First-principles data

Compound & Space group & System & Method & Elastic strain energy [meV atom⁻¹] & Uniaxial stress (tension positive) [GPa] \\
\hline
Pb$_{8}$Cd$_{2}$S$_{5}$Te$_{5}$ & Cm & +2% strain along [100], no Poisson relaxation & SevenNet-0 (machine-learned potential) & 1.626 & 0.850 \\